{"compound": "chalcopyrite magnesium silicon arsenide", "system": "iron atom occupying a silicon lattice site, 1 in 8", "method": "GGA-PBEsol", "remark": "doubtful: the cell isn't fully relaxed", "net μ_spin per cell [μ_B]": 2, "largest on-site spin moment [μ_B]": 1.852}